Calculated properties

Si-CH₃-capped amorphous SiO₂ with 4.1 groups per nm², one impact of a neutral 15 eV Ar atom, polar angle 0°, aim offset 0.1 Å from the middle of the largest open gap between the top atoms, incoming line 1.83 Å from O (1.7 Å below top) and 1.53 Å from O (2.5 Å below top), 0 K substrate, depths below the host's highest atom, negative above it / r2SCAN molecular dynamics (remark: the total energy wasn't well conserved; one trajectory, not a mean; a learned potential made the glass) / projectile kinetic energy at 52.3 fs 6.42 eV / projectile kinetic energy at 56.8 fs 4.62 eV / projectile kinetic energy at 107.8 fs 4.70 eV / projectile kinetic energy at 175.3 fs 2.30 eV / projectile kinetic energy at 296.8 fs 1.29 eV / projectile kinetic energy at 392.8 fs 1.34 eV
Si(100)-2×1 fully covered by Cl-Si-Si-Cl dimers, one impact of a neutral 75 eV Ar atom, polar angle 0°, aim offset 0.1 Å from the middle of the largest open gap between the top atoms, incoming line 1.90 Å from Si (1.2 Å below top) and 0.15 Å from Si (2.5 Å below top), 0 K substrate, depths below the host's highest atom, negative above it / r2SCAN molecular dynamics (remark: one trajectory, not a mean) / projectile kinetic energy at 523.4 fs 0.07 eV